Q: What does PET-OMat, harmonic, on a structure that the potential relaxed and DFT didn't give for tetragonal BaCuFeO₃ in P4/nmm?
A: The lowest Γ-point optical phonon frequency from a machine-learned potential (negative if imaginary) is 58 1/cm, the highest Γ-point phonon frequency without LO-TO splitting (machine-learning potential) is 629 1/cm, the lowest vibrational wavenumber among modes that double the unit cell (machine-learned force field, negative when imaginary) is 34 1/cm, the wavenumber of the largest imaginary mode from a machine-learned force field (written as negative, 0 if absent) is 0 1/cm, the MLIP maximum phonon frequency is 640 1/cm and the average vibrational frequency calculated with a machine-learned force field is 267 1/cm.

Q: What does PET-OMat, harmonic, on a structure that the potential relaxed and DFT didn't give for monoclinic NiW₂O₇ in C2/c?
A: The lowest Γ-point optical phonon frequency from a machine-learned potential (negative if imaginary) is 68 1/cm, the highest Γ-point phonon frequency without LO-TO splitting (machine-learning potential) is 932 1/cm, the lowest vibrational wavenumber among modes that double the unit cell (machine-learned force field, negative when imaginary) is 43 1/cm, the wavenumber of the largest imaginary mode from a machine-learned force field (written as negative, 0 if absent) is 0 1/cm, the MLIP maximum phonon frequency is 957 1/cm and the average vibrational frequency calculated with a machine-learned force field is 381 1/cm.

Q: What does PET-MAD, harmonic, on a structure that the potential relaxed and DFT didn't give for Sr2Lu2O5 in Pbam?
A: The lowest Γ-point optical phonon frequency from a machine-learned potential (negative if imaginary) is 53 1/cm, the highest Γ-point phonon frequency without LO-TO splitting (machine-learning potential) is 568 1/cm, the lowest vibrational wavenumber among modes that double the unit cell (machine-learned force field, negative when imaginary) is 30 1/cm, the wavenumber of the largest imaginary mode from a machine-learned force field (written as negative, 0 if absent) is 0 1/cm, the MLIP maximum phonon frequency is 570 1/cm and the average vibrational frequency calculated with a machine-learned force field is 264 1/cm.

Q: What does PET-MAD, harmonic, on a structure that the potential relaxed and DFT didn't give for monoclinic Zn₃HfPN₅ in Cm?
A: The lowest Γ-point optical phonon frequency from a machine-learned potential (negative if imaginary) is 36 1/cm, the highest Γ-point phonon frequency without LO-TO splitting (machine-learning potential) is 962 1/cm, the lowest vibrational wavenumber among modes that double the unit cell (machine-learned force field, negative when imaginary) is 20 1/cm, the wavenumber of the largest imaginary mode from a machine-learned force field (written as negative, 0 if absent) is 0 1/cm, the MLIP maximum phonon frequency is 1036 1/cm and the average vibrational frequency calculated with a machine-learned force field is 411 1/cm.

Q: What does PET-OMat, harmonic, on a structure that the potential relaxed and DFT didn't give for monoclinic Mn₃ZrS₅ in C2/m?
A: The lowest Γ-point optical phonon frequency from a machine-learned potential (negative if imaginary) is 31 1/cm, the highest Γ-point phonon frequency without LO-TO splitting (machine-learning potential) is 350 1/cm, the lowest vibrational wavenumber among modes that double the unit cell (machine-learned force field, negative when imaginary) is 16 1/cm, the wavenumber of the largest imaginary mode from a machine-learned force field (written as negative, 0 if absent) is 0 1/cm, the MLIP maximum phonon frequency is 351 1/cm and the average vibrational frequency calculated with a machine-learned force field is 190 1/cm.

Task: estimate the PET-MAD, harmonic, on a structure that the potential relaxed and DFT didn't result for Cu5Si2 in Ibam.
Answer: lowest Γ-point optical phonon frequency from a machine-learned potential (negative if imaginary) -23 1/cm, highest Γ-point phonon frequency without LO-TO splitting (machine-learning potential) 369 1/cm, lowest vibrational wavenumber among modes that double the unit cell (machine-learned force field, negative when imaginary) 48 1/cm, wavenumber of the largest imaginary mode from a machine-learned force field (written as negative, 0 if absent) -23 1/cm and MLIP maximum phonon frequency 375 1/cm

Q: What does PET-OMat, harmonic, on a structure that the potential relaxed and DFT didn't give for monoclinic SrMnGa₂O₆ in C2/c?
A: The lowest Γ-point optical phonon frequency from a machine-learned potential (negative if imaginary) is 63 1/cm, the highest Γ-point phonon frequency without LO-TO splitting (machine-learning potential) is 762 1/cm, the lowest vibrational wavenumber among modes that double the unit cell (machine-learned force field, negative when imaginary) is 35 1/cm, the wavenumber of the largest imaginary mode from a machine-learned force field (written as negative, 0 if absent) is 0 1/cm, the MLIP maximum phonon frequency is 765 1/cm and the average vibrational frequency calculated with a machine-learned force field is 349 1/cm.

Task: estimate the PET-MAD, harmonic, on a structure that the potential relaxed and DFT didn't result for monoclinic Sr₂ZnSiS₅ in P2₁/c.
Answer: lowest Γ-point optical phonon frequency from a machine-learned potential (negative if imaginary) 36 1/cm, highest Γ-point phonon frequency without LO-TO splitting (machine-learning potential) 541 1/cm, lowest vibrational wavenumber among modes that double the unit cell (machine-learned force field, negative when imaginary) -19 1/cm, wavenumber of the largest imaginary mode from a machine-learned force field (written as negative, 0 if absent) -19 1/cm and MLIP maximum phonon frequency 548 1/cm